Calculated properties

The O_i–O_i pair in β-Si3N4 (net spin 1 μB at charge -1 and 0 μB at charge -2) was studied in HISS + one-dimensional multiphonon theory with HSE06 coupling (remark: from an extrapolated curve; other routes probably dominate; such values missed their lab check badly, and real capture can be far faster), where its hole trapping cross-section at 300 K, direct multiphonon mechanism, trap charge -2 before capture equals 1.1e-16 cm². Within PBEsol on r²SCAN geometries, Bi_Mo substitutional defect in amorphous MoN (mean over sites) (remark: not checked against measurements; a learned potential made the glass) is found to have an E_f of the substitutional defect relative to bulk Bi and bulk Mo of 4.18 eV. Within HISS, a near-interface O vacancy complexed with 2 F atoms at o-Hf0.5Zr0.5O2(100)/a-SiO2 (1.9 Å into the amorphous SiO2 from interface 1) (remark: one site in one model; the defect moves or rebonds away from this site; a nearby site is lower; a lower state of another sort isn't counted; not checked against measurements) is found to have a binding energy (positive if bound) relative to 2 free F atoms (Fermi level at the VBM of orthorhombic Hf0.5Zr0.5O2) of 3.26 eV. Within harmonic transition-state theory on RPBE//rev-vdW-DF2, the reaction Zr(CH3)2Cp2* → Zr(cyclo[CCHCHCHCH])(CH3)2(Cp)* + H* on Al-terminated D023-ZrAl3(110) is found to have a common logarithm of the rate constant of the back reaction in s⁻¹ per site, at 300 °C and unit coverages of 1.5 and a log10 γ at 300 °C, γ = reaction probability per gas-surface collision of -16.6. An O atom (bonded to 1 In and 2 Ga; 3.98 Å from the defect) at interstitial H (charge -1; as H on metal; nearest metals Zn at 1.7 Å, In at 1.8 Å, Ga at 2.8 Å, Ga at 2.9 Å and Ga at 3.4 Å) in amorphous In-Ga-Zn oxide (In:Ga:Zn = 1:4:1) was studied in r²SCAN (remark: not checked against measurements; a learned potential made the glass; usually not the lowest form at this charge; without the cell's charged background, about 0.2 eV higher per unit of positive charge; with the core hole its sign may differ), where its initial-state contribution to the O 1s binding energy shift from the average over O atoms in the defect-free film equals 0.19 eV and its initial-state ΔBE(O 1s) vs. the same atom without the defect equals -0.27 eV. Al(CH3CH(CH2)CH3) adsorbed on Al-terminated NiAl(100) was studied in optB88-vdW//rev-vdW-DF2 (remark: the same calculation in rev-vdW-DF2 missed its lab check), where its formation energy with Al(s), CH4(g) and H2(g) as reference states equals 1.06 eV. The Ta_Hf–N_i pair in monoclinic HfO2 (in its lowest form at each charge) was studied in HSE06 (remark: not checked against measurements), where its lowest principal value of the force dipole tensor at defect charge q = 0 (positive when it dilates the crystal) equals -3.3 eV, its median of the three elastic dipole tensor eigenvalues for the defect with charge 0 (positive when the crystal tends to expand) equals 3.4 eV and its P1 in the 0 charge state (elastic dipole principal values ordered P1 ≥ P2 ≥ P3, positive for dilatation of the crystal) equals 8.2 eV. Within GGA-PBEsol, a periodically ordered alloy containing 1 B_In per 8 In lattice sites in InP (F-43m, cubic) (neutral In7BP8 cell of symmetry F-43m, in tension along [111], other stresses relaxed) is found to have a Cauchy stress at 1% tensile strain of 1.11 GPa, a Cauchy stress at 2.5% tensile strain of 2.77 GPa, a Cauchy stress at 3.8% tensile strain of 4.10 GPa, a Cauchy stress at 4.4% tensile strain of 4.72 GPa, a Cauchy stress at 5% tensile strain of 5.37 GPa and a Cauchy stress at 6.2% tensile strain of 6.43 GPa. Within binary-encounter-Bethe (BEB) theory on G0W0 levels//ωB97X-D3(BJ), gaseous WF6(PMe3) (name: hexafluoro(trimethylphosphine)tungsten) (remark: not checked against measurements) is found to have an ionization rate constant Kiz for Maxwellian electrons at Te = 2 eV of 1.7e-16 m³/s, an ionization rate constant Kiz for Maxwellian electrons at Te = 3 eV of 2e-15 m³/s, an ionization rate constant Kiz for Maxwellian electrons at Te = 5 eV of 1.8e-14 m³/s and an ionization rate constant Kiz for Maxwellian electrons at Te = 10 eV of 1.2e-13 m³/s. One H2O molecule in CaMgSi2O6 in non-crystalline form (at one cell's lowest site, centred 2.38 Å from the nearest atom of the undisturbed glass, closest contact H to O 1.68 Å, at rest) was studied in r²SCAN+rVV10 (remark: a learned potential made the glass; bonds of the glass change; for the intact gas, which may also react with the glass), where its 7th highest harmonic frequency of the guest (host atoms fixed) equals 310 cm⁻¹, its 8th highest harmonic frequency of the guest (host atoms fixed) equals 180 cm⁻¹ and its 9th highest harmonic frequency of the guest (host atoms fixed) equals 130 cm⁻¹. The recoil ejection of O from the surface of clean Cu2O(111) (kick along the outward normal to the O atom, which has 4 O-Cu bonds to the surface and lies 1.14 Å below the highest atom, 1.24 nm² cell at 0 K, one trajectory after a recoil of 7.456 eV) was studied in r²SCAN molecular dynamics, where its normal kinetic energy of the O atom at 65.62 fs equals 0.55 eV and its normal kinetic energy of the O atom at 86.62 fs equals 0.42 eV. Within HSE06, Fe on Y's site in rhombohedral YOF (R-3m) (remark: less sure for a partly filled d or f shell; a charge may not be stable; the host's gap may be too narrow; this method missed its lab check) is found to have a (0/1+) thermodynamic transition level above the valence band edge of 0.73 eV and a (0/1+) thermodynamic transition level below the conduction band edge of 5.91 eV. Within optB86b-vdW on r²SCAN geometries, Rh_Mo in MoC (P-6m2, hexagonal) (rich limits set by the pure elements or spontaneous vacancies, ignoring other compounds) (remark: not checked against measurements) is found to have a dissolution energy of Rh from bulk Rh (Mo-rich) of 1.78 eV and a dissolution energy of Rh from bulk Rh (C-rich) of 1.33 eV. Within DD-PBE0 on HSE06 geometries, Rh_Zr in monoclinic ZrO2 (charge -2, spin 1/2, about C1 symmetry, nucleus: Zr with 7 O at 1.98 to 2.27 Å, 3.26 Å from the atom with the most spin) (remark: hardly checked against measurements for such a metal; this charge is never the stable one; the isotropic part is numerically unsure by about 3 MHz; the isotropic part lacks core polarization) is found to have an a_iso(⁹¹Zr) of 1.88 MHz. Within r²SCAN, an O atom (bonded to 4 In; 3.15 Å from the defect) at interstitial H (charge -1; as H on metal; nearest metals In at 2.0 Å, In at 2.1 Å, In at 2.4 Å, In at 2.8 Å and In at 3.3 Å) in am-In2O3 (remark: not checked against measurements; a learned potential made the glass; usually not the lowest form at this charge; without the cell's charged background, about 0.2 eV higher per unit of positive charge; with the core hole its sign may differ) is found to have an initial-state contribution to the O 1s binding energy shift from the average over O atoms in the defect-free film of 0.49 eV and an initial-state ΔBE(O 1s) vs. the same atom without the defect of 0.01 eV. The reaction O(surface) + 2 HCl(g) → 2 Cl(surface) + H2O(g) on α-quartz SiO2(0001) after exchange of 0.7 O/nm² for Cl at a Cl:O ratio of 2:1, starting from the bare siloxane termination (1.44 nm² cell) was studied in rev-vdW-DF2//r²SCAN+rVV10 (remark: not checked against measurements; a rebuilt layer, which a real surface needn't reach), where its mean energy change of the reaction on going from zero to this coverage equals -0.18 eV. aqueous-phase scission of the silicon–oxygen bond in Si(OSiH3)3-OSiH3 (a molecular model for SiO2) by the H2F3⁻ ion (3 further explicit waters, etchant at 1 mol/L, associative path) was studied in B3LYP-D4/C-PCM (remark: this method missed its lab check), where its Gibbs energy change at 25 °C on going from the structure at the foot of the ωB97M-V barrier to the one at its top equals 69.7 kJ/mol. Within ωB97M-V/SMD//B3LYP-D4, the attack of HCl(aq) that breaks the Si–N bond of Si(NHSiH3)2F-NHSiH3 (a cluster representing silicon nitride) (3 further explicit waters, etchant at 1 mol/L, its parts already together, associative path) (remark: this method missed its lab check; the change with temperature is unreliable; ωB97M-V's Si-N barriers are far below those from measured etch rates) is found to have a free energy of activation ΔG_act (80 °C, max. rise from reactants or any prior minimum) of 56.4 kJ/mol and a log10 of the Eyring rate constant per bond (s⁻¹) at 80 °C and 1 M preassociated etchant of 4.5. Within r²SCAN molecular dynamics, a recoiling N atom in GaN (P63mc) (wurtzite structure, bonded to 4 Ga, 192-atom cell at 0 K, kicked along [-1 0.57 0.43 0.55], 33° from pointing at a bonded neighbour, on a line that passes 1.1 Å from the Ga atom 1.6 Å ahead, one trajectory after a recoil of 17.2 eV) is found to have a ΔE_pot at 293.11 fs (relative to the pristine crystal) of 12.19 eV and a ΔE_pot at 440.48 fs (relative to the pristine crystal) of 11.33 eV. O vacancy with added Se near the amorphous SiO2/amorphous InGaZnO4 interface (0.8 Å into the amorphous InGaZnO4 from interface 1) was studied in HISS (remark: one site in one model; a metastable level in HSE06; the glass itself may hold the carrier; the same calculation in HSE06 missed its lab check), where its defect level (+2/+1) above EV of a-InGaZnO4 equals 2.73 eV. Within r²SCAN+rVV10, CF2 adsorbed on bare tetragonal SrTiO3(001) with TiO2 termination (coverage 0.83 per nm², reacted: split into CF (on O and Ti) and F (on Sr and Ti), 1 C-F bond opened) (remark: not checked against measurements; the real surface's reconstruction is left out; other products may be lower) is found to have a reaction energy for chemisorption from the gas, with reaction at the surface (negative = exothermic) of -3.61 eV. Within GGA-PBEsol, an ordered alloy with N on 1 of 16 Si sites in Si (Fd-3m) (neutral Si15N cell of symmetry R3m) is found to have an average lattice constant a (per host unit cell) of 5.332 Å, an averaged lattice parameter α (host-cell basis) of 88.73 °, a mean cell angle β of the host's cell of 88.73 ° and a mean lattice angle γ of the host cell of 88.73 °. Within DD-RSH-CAM, Ru_i in ordered Ga0.25Al0.75P (P-43m, cubic) (an ordered alloy) (remark: a lower state may be missing; this method missed its lab check on levels) is found to have an E_ZPL (hole capture, initial charge 0) of 1.28 eV, a dFC (hole capture, initial charge state 0) of 0.25 eV, an average phonon energy ⟨ħω⟩ for hole trapping at a defect of charge 0 of 38 meV, a S (Huang–Rhys, lower bound) for h⁺ capture at q = 0 of 6.5, a classical energy barrier for hole capture by multiphonon emission at charge 0 of 1.10 eV and an Eem (radiative h⁺ capture, initial charge 0) of 1.04 eV. Within r²SCAN+rVV10//rev-vdW-DF2, the reaction Pt(CH3)3(Cp)* → Pt(CH3)3* + (Cp)* on Si-terminated PtSi(011) (axes b < a < c) precovered with 15.8 Si per nm² (1.58 nm² cell) (remark: the same calculation in rev-vdW-DF2 missed its lab check on clean surfaces' barriers; the search may have missed a lower arrangement of the layer; the clean surface's value is doubtful; DFT didn't follow the whole path; it binds differently on the clean surface) is found to have a transition-state energy relative to that on the clean surface, both referenced to the gas phase of 0.16 eV. Within r²SCAN, interstitial Cl in RhSi (P213) (remark: another form may be the real one) is found to have a Bader charge of the Cl defect atom of -0.81 e. The reaction SiH4 → SiH3* + H* (dissociative adsorption) on bare α-Al2O3(0001) (1.37 nm² cell) was studied in rev-vdW-DF2//r²SCAN+rVV10 (remark: not checked against measurements), where its pre-reaction adsorption energy (negative = energetically favorable) equals -0.51 eV and its reaction energy from the separated reactants to the product, at the best site found equals -1.02 eV. Within r²SCAN, one excess Na atom in ZrSi2 (Cmcm, orthorhombic) (having taken the site of one Si, which it pushed off) is found to have a Bader charge on Na of 0.72 e, a Na magnetic moment of 0 μB, a trace of the relaxation volume tensor of 20.4 Å³, a minimum Na-Si distance of 2.46 Å and a minimum Na-Zr distance of 2.65 Å. Within r²SCAN+rVV10, Zr-substituted perovskite PbTiO3 (4 Zr on Ti sites per 8 formula units) (one quasi-random cell, stress-free, space group Cc, pseudocubic axes a ≤ b ≤ c) (remark: not checked against measurements) is found to have a lattice parameter a of 4.012 Å, a unit cell parameter b of 4.090 Å, a length of lattice vector c of 4.090 Å, a unit-cell volume per formula unit (V/Z) of 67.11 Å³, an average bond angle at anions shared by neighboring octahedra of 163.6 ° and a max(abs(α − 90°), abs(β − 90°), abs(γ − 90°)) of 0.6 °. An O atom (bonded to 3 In and 1 Zn; 2.88 Å from the defect) at an O vacancy with one H 2.7 Å away (charge -1; as H on metal; the missing O was bonded to 3 In; the metals nearest to the vacant site are Ga at 1.6 Å, In at 2.1 Å, In at 2.1 Å, In at 2.2 Å and In at 3.9 Å) in a-In–Ga–Zn–O with cation ratio In:Ga:Zn = 10:1:1 was studied in HSE06 on r²SCAN geometries (remark: such values missed their lab check; a learned potential made the glass; it may ionize in a larger cell; metals trap two of the electrons, and in HSE06 such forms are almost never as stable as charge +1), where its C_Q (e²qQ/h) of ¹⁷O equals 2.89 MHz. Within r²SCAN, an O atom (bonded to 5 Zn; to 4 Zn without the defect; 2.49 Å from the defect) at interstitial H (charge -1; as H on metal; nearest metals Zn at 1.6 Å, Zn at 1.7 Å, Zn at 2.0 Å, Zn at 2.7 Å and Zn at 3.4 Å) in amorphous Ga-Zn-O with Ga:Zn = 1:2 (remark: not checked against measurements; a learned potential made the glass; usually not the lowest form at this charge; without the cell's charged background, about 0.2 eV higher per unit of positive charge; with the core hole its sign may differ) is found to have an initial-state contribution to the O 1s binding energy shift from the average over O atoms in the defect-free film of -0.60 eV and an initial-state ΔBE(O 1s) vs. the same atom without the defect of -0.60 eV. Within r²SCAN ΔSCF on r²SCAN+rVV10 geometries, a surface Ta atom (bonded to 2 H and 10 Ta, and to P of the adsorbate; 0.2 Å above the adsorbate-free surface's top heavy atom) beside reacted PH3 (split into P (on Ta) and 3 × H (on Ta)) on Ta(110) (clean surface) (coverage 0.81 per nm²) (remark: its lab check passed, but had no case like this; other products may be lower) is found to have a Ta 4f7/2 core-level binding energy relative to EF (calibrated against one experimental peak) of 22.42 eV, an EB(Ta 4f7/2) − EB(substrate Ta 4f7/2) of 0.86 eV, an initial-state contribution to the Ta 4f7/2 core-level shift relative to the substrate peak of 0.97 eV and a Ta 4f7/2 core-level shift from the substrate line (final-state part only) of -0.11 eV. An O atom (bonded to 2 In and 1 Ga at 1.83 to 2.16 Å) in a-In–Ga–Zn–O with cation ratio In:Ga:Zn = 1:2:1 (defect-free, quenched sample 7) was studied in LAK on r²SCAN geometries (remark: such values missed their lab check; a learned potential made the glass), where its C_Q (e²qQ/h) of ¹⁷O equals 5.18 MHz.